According to rev-vdW-DF2, atomic phosphorus adsorbed on the aluminum-terminated (100) surface of RuAl (1.4 phosphorus atoms per square nanometre, energetically most favourable site) has a P local vibrational mode (LVM) frequency, lowest of three, host frozen of 188 cm-1, a median of the three phosphorus vibration frequencies in the rigid-lattice approximation of 193 cm-1 and a frequency ν of the stiffest of the three localized P modes with the host held fixed of 257 cm-1. According to rev-vdW-DF2, interstitially dissolved P in the subsurface region of Al3Sc(111) terminated by Al and Sc (1.1 × 10¹⁴ P atoms/cm², most stable position down to a depth of 2.15 Å) (remark: a host atom moved far off its site; metastable, as a structure with a displaced host atom lies over 1 eV lower) has a P local vibrational mode (LVM) frequency, lowest of three, host frozen of 221 cm-1, a median of the three phosphorus vibration frequencies in the rigid-lattice approximation of 234 cm-1 and a frequency ν of the stiffest of the three localized P modes with the host held fixed of 324 cm-1. According to rev-vdW-DF2, subsurface interstitial P under the Ni/Si-terminated NiSi(111) surface (axes b < a < c, 1.3 P atoms/nm², most stable site up to 2.15 Å deep) (remark: metastable, as a structure with a displaced host atom lies over 1 eV lower) has a P local vibrational mode (LVM) frequency, lowest of three, host frozen of 242 cm-1, a median of the three phosphorus vibration frequencies in the rigid-lattice approximation of 310 cm-1 and a frequency ν of the stiffest of the three localized P modes with the host held fixed of 357 cm-1. At the rev-vdW-DF2 level, atomic P on the Ni-terminated δ-Ni2Si(100) surface (axes b < a < c, 1.9 P atoms/nm², most stable site) shows a P local vibrational mode (LVM) frequency, lowest of three, host frozen of 143 cm-1, a median of the three phosphorus vibration frequencies in the rigid-lattice approximation of 218 cm-1 and a frequency ν of the stiffest of the three localized P modes with the host held fixed of 321 cm-1.